Computed values

According to harmonic transition-state theory on r2SCAN+rVV10//rev-vdW-DF2, the dissociation of NH3* into NH2* and H* on Si-terminated hexagonal MoSi2(10-11) (remark: the same calculation in rev-vdW-DF2 missed its lab check on barriers) has a log10 of the forward rate coefficient in s⁻¹ at 200 °C of 4.7, a log10 of the forward rate coefficient in s⁻¹ at 300 °C of 6.1, a log10 of the forward rate coefficient in s⁻¹ at 400 °C of 7.1, a 300 °C reverse rate constant per site at unit coverages, log10(k/s⁻¹) of -1.8 and a log10 of the reactive sticking coefficient at 300 °C of -1.1.
According to harmonic transition-state theory on optB88-vdW//rev-vdW-DF2, CH3CH2C(O)CHCCHCHCH(a) → CH3CHC(O)CHCCHCHCH(a) + H(a) on the Ru(0001) facet (remark: the same calculation in rev-vdW-DF2 missed its lab check on barriers) has a log10 of the forward rate coefficient in s⁻¹ at 200 °C of 10.8, a log10 of the forward rate coefficient in s⁻¹ at 300 °C of 11.1, a log10 of the forward rate coefficient in s⁻¹ at 400 °C of 11.4 and a 300 °C reverse rate constant per site at unit coverages, log10(k/s⁻¹) of 6.5.
At the harmonic transition-state theory on RPBE//rev-vdW-DF2 level, the reaction Ni(cyclo[C(CHCH3)CHCHCHCH])* → Ni* + cyclo[C(CHCH3)CHCHCHCH]* on Al/Ni-terminated NiAl(110) (remark: DFT didn't follow the whole path) shows a log10 of the forward rate coefficient in s⁻¹ at 200 °C of -4.6, a log10 of the forward rate coefficient in s⁻¹ at 300 °C of -1.5, a log10 of the forward rate coefficient in s⁻¹ at 400 °C of 0.7 and a 300 °C reverse rate constant per site at unit coverages, log10(k/s⁻¹) of 10.1.
At the harmonic transition-state theory on r2SCAN+rVV10//rev-vdW-DF2 level, the reaction Al(CH3CH(CH2)CH3)2(CH3)* → Al(CH3CH(CH2)CH3)2* + CH3* on Al-terminated Al3Ti(110) (remark: the same calculation in rev-vdW-DF2 missed its lab check on barriers; no saddle, as the path falls straight to the products; further bonds break past the saddle) shows a log10 of the forward rate coefficient in s⁻¹ at 200 °C of 12.5, a log10 of the forward rate coefficient in s⁻¹ at 300 °C of 12.4, a log10 of the forward rate coefficient in s⁻¹ at 400 °C of 12.4, a 300 °C reverse rate constant per site at unit coverages, log10(k/s⁻¹) of 8.8 and a log10 of the reactive sticking coefficient at 300 °C of 0.0.
At the harmonic transition-state theory on r2SCAN+rVV10//rev-vdW-DF2 level, CH3C(CH3)OH(a) → CH3C(CH2)OH(a) + H(a) on the Rh(111) facet (remark: the same calculation in rev-vdW-DF2 missed its lab check on barriers; the slab's lower magnetic state isn't used) shows a log10 of the forward rate coefficient in s⁻¹ at 200 °C of 8.6, a log10 of the forward rate coefficient in s⁻¹ at 300 °C of 9.4, a log10 of the forward rate coefficient in s⁻¹ at 400 °C of 9.9 and a 300 °C reverse rate constant per site at unit coverages, log10(k/s⁻¹) of 6.0.
According to harmonic transition-state theory on RPBE//rev-vdW-DF2, the reaction Mo((CH3)3CN)2(N(CH3)2)(NH2)* + H* → Mo((CH3)3CN)2(NH2)* + HN(CH3)2* on Mo/N-terminated β-Mo2N(001) (remark: the program warned about an electronic state; the saddle is only one stage's, and another may be higher; DFT didn't follow the whole path) has a log10 of the site-normalized forward rate constant in s⁻¹ at unit coverages, 200 °C of -4.2, a log10 of the site-normalized forward rate constant in s⁻¹ at unit coverages, 300 °C of -1.2, a log10 of the site-normalized forward rate constant in s⁻¹ at unit coverages, 400 °C of 0.9 and a 300 °C reverse rate constant per site at unit coverages, log10(k/s⁻¹) of 1.0.
At the harmonic transition-state theory on r2SCAN+rVV10//rev-vdW-DF2 level, the reaction Ir(C2H4)2(Cp)* → Ir(cyclo[CCHCHCHCH])(C2H4)2* + H* on Ir(211) (remark: the same calculation in rev-vdW-DF2 missed its lab check on barriers; it probably has a faster way to split; no saddle was found on the path) shows a log10 of the forward rate coefficient in s⁻¹ at 200 °C of 8.7, a log10 of the forward rate coefficient in s⁻¹ at 300 °C of 9.6, a log10 of the forward rate coefficient in s⁻¹ at 400 °C of 10.3, a 300 °C reverse rate constant per site at unit coverages, log10(k/s⁻¹) of -12.4 and a log10 of the reactive sticking coefficient at 300 °C of 0.0.
At the harmonic transition-state theory on RPBE//rev-vdW-DF2 level, the surface step cyclo[CH(SiH2)CHCHCHCH]* → (Cp)* + SiH2* on the Si-terminated C54-TiSi2(111) surface shows a log10 of the forward rate coefficient in s⁻¹ at 200 °C of 6.6, a log10 of the forward rate coefficient in s⁻¹ at 300 °C of 7.6 and a log10 of the forward rate coefficient in s⁻¹ at 400 °C of 8.4.
At the harmonic transition-state theory on rev-vdW-DF2 level, AlH3I(a) → AlH3(a) + I(a) on the Al-terminated (001) face of θ-CuAl2 (remark: this method missed its lab check on barriers) shows a log10 of the forward rate coefficient in s⁻¹ at 200 °C of 10.3, a log10 of the forward rate coefficient in s⁻¹ at 300 °C of 10.8, a log10 of the forward rate coefficient in s⁻¹ at 400 °C of 11.1 and a 300 °C reverse rate constant per site at unit coverages, log10(k/s⁻¹) of 11.2.
At the harmonic transition-state theory on RPBE//rev-vdW-DF2 level, the reaction CH3C(CH)CH3* → CH3C(C)CH3* + H* on Mo(110) shows a log10 of the forward rate coefficient in s⁻¹ at 200 °C of 10.8, a log10 of the forward rate coefficient in s⁻¹ at 300 °C of 11.3, a log10 of the forward rate coefficient in s⁻¹ at 400 °C of 11.7 and a 300 °C reverse rate constant per site at unit coverages, log10(k/s⁻¹) of 5.5.